Calculated properties

## GeSi2O6 (C2), +3% equibiaxial strain in (001), other strain components zero
DFT (PBEsol) results
computed minimum direct energy gap: 4.782 eV

## K2NaNb3S9 (P3m1)
rSCAN results
remark: doubtful: it includes the strain energy of another functional's geometry
E_form: -1.08 eV atom⁻¹

## hcp palladium (P63/mmc), (10-10) biaxial strain, ε = +1%
GFN1-xTB (tight binding) results
lowest ω_opt(Γ) (< 0 if imaginary): 54.25 cm^-1

## In2Ga4Se3S3, nanosheet, +6% uniaxial strain along the shortest lattice vector
DFT (PBE) results
computed minimum direct energy gap: 1.683 eV